Simulation summary

Within ωB97M-V/SMD//B3LYP-D4, breaking of the Zr-O bond of Zr(OSiH3)2(OH)-OSiH3 by water in aqueous solution (a model cluster for zirconium silicate) (microsolvated by 3 additional waters, hydrolysis in pure water) (remark: this method missed its lab check; the metal has fewer neighbors than in many solids, so may react far more easily than its film; the metal may hold too few waters; ωB97M-V's barriers on metals are below measured ones; forms with a further bridge, which can be much lower, were left out) is found to have a ΔG‡(25 °C, largest rise from reactants or any earlier minimum) of 52.0 kJ mol⁻¹ and a log10(k_Eyring/s⁻¹) per bond at 25 °C in pure water of 3.7.